We ran rev-vdW-DF2 on MgSn5O6 in P4mm (at 4.5 GPa) and found that its cell length a is 3.826 Å, its c-axis length is 12.97 Å, its density is 6.240 g/cm3, its average nearest-neighbor distance ⟨d_NN⟩ is 2.159 Å, its min. Sn–1NN distance is 2.212 Å and its maximum first-shell Sn–neighbour separation r_max is 2.246 Å.
When B3 beryllium telluride (+2.4% uniaxial strain along [110], other dimensions held) is calculated with HSE06, the calculated band gap E_g is 2.56 eV. Experiment gives unstrained BeTe (F-43m) a band gap of 2.8 eV (indirect).
When BNT in R3 (-2.4% biaxial strain in the (0001) plane) is calculated with r²SCAN, the V/N is 11.4 Å³/atom.
When GdNi4In in F-43m is calculated with PBEsol+DMFT, the maximum long-time d-shell magnetic moment in the paramagnetic phase is 0.090 μB, the largest instantaneous d-shell moment m_inst is 1.015 μB and the mass enhancement factor is 1.498.
When RuCoPtAl in F-43m is calculated with PET-OMat-S (machine-learned potential), the elastic constant C11 is 165.5 GPa, the elastic constant C12 is 202.4 GPa and the elastic constant C44 is 88.05 GPa.
When InAl5As4P2 in P3m1 is calculated with PBE0, the V/N is 22.8 Å³/atom.
When Ba4AgYO6 in Cmcm (at 20 GPa) is calculated with HSE06, the calculated minimum direct energy gap is 2.423 eV.
When IrCuZnGa in I-4m2 is calculated with PBEsol, the near-Fermi-level density of states (DOS, window half-width ≈ 0.2 eV) is 0.310 states/eV per atom and the average Fermi velocity is 7.163 10⁵ m/s.
When antiperovskite FeCo3N (+2.4% uniaxial strain along [110], other dimensions held) is calculated with rMGGAC, the magnetization M is 1.63 μ_B/atom.
We ran vdW-DF2 on In3Ga3PAs5 in R3 (+1% uniaxial strain along [0001], other dimensions held) and found that its elastic strain energy is 0.775 meV/atom and its uniaxial stress (+ tensile, − compressive) is 0.918 GPa.
When Zr2TiV6Mn3 in Immm (+0.5% uniaxial strain along [001]) is calculated with HSE06, the calculated band gap E_g is 0.00 eV.
We ran LDA on Co2IrNi3Ga2 in P-4m2 (remark: without LO-TO splitting) and found that its maximum zone-center phonon frequency (no LO-TO splitting) is 280 cm^-1.
We ran PBEsol on NbW3Ni4Ge4 in Pm and found that its V/N is 13.4 Å³/atom.
We ran vdW-DF-cx on Cd2Al2S4Se in P-3m1 and found that its formation enthalpy is -0.90 eV atom⁻¹.
When K2H2Te in C2/c is calculated with r²SCAN, the V/N is 27.5 Å³/atom.
We ran PBEsol on Ru2CoNi2Al3 in R3m (+3% uniaxial strain along [1-100]) and found that its near-Fermi-level density of states (DOS, window half-width ≈ 0.2 eV) is 0.779 states/eV per atom, its spin polarization around the Fermi energy is -45.65 %, its maximum spin magnetic moment on a single atom is 1.681 μB, its elastic strain energy is 6.818 meV/atom and its uniaxial stress (+ tensile, − compressive) is 5.548 GPa.